Calculated properties

compound; system; method; remark; log10 of the equilibrium fractional coverage by the intact molecule, ignoring reactions (250 °C)
clean Ru(0001); "TiCl4 adsorbed on a full inhibitor layer of (dimethylamino)trimethylsilane (bound by SiMe3(NMe2) → SiC5H14N* + ½ H2; 1.9 per nm²), less one molecule per cell,, 1.57 nm² slab cell, gas phase at 10 Pa"; transition-state theory on r2SCAN+rVV10; "not checked against measurements; with estimated vibrations"; 0.0